Crystal & Symmetry & Case & Theory & Result \\
\hline
Ru₃Ag₂Cu₂ & P-1 & - & optB88-vdW & density of states within about 0.4 eV of the Fermi level 0.890 states/eV per atom \\
MnPd₆In & P4/mmm & - & PBEsol & density of states within about 0.4 eV of the Fermi level 0.850 states/eV per atom; spin polarisation near the Fermi level 7.57 %; largest spin moment on one atom 3.816 μB \\
Ru3Pt & P63/mmc & - & HSE06 & density of states within about 0.4 eV of the Fermi level 0.830 states/eV per atom \\
Ca₃Zn₄ & C2/m & - & HSE06 & density of states within about 0.4 eV of the Fermi level 0.568 states/eV per atom \\
delta′-NbN & P63/mmc & - & r²SCAN+rVV10 & density of states within about 0.4 eV of the Fermi level 0.187 states/eV per atom \\
MgRhPdZn & F-43m & Cd-on-Mg substitution (Cd_{Mg}), substitution level 1/8 & PBEsol & density of states within about 0.4 eV of the Fermi level 0.304 states/eV per atom \\
Ti₅Ge₃N & P6₃/mcm & neutral vacant N site (Va_{N}), simulation box of 36 atoms & vdW-DF3-opt1 & density of states within about 0.4 eV of the Fermi level 0.626 states/eV per atom \\
LaFeAl11 & P-1 & - & HSE12 & density of states within about 0.4 eV of the Fermi level 0.341 states/eV per atom \\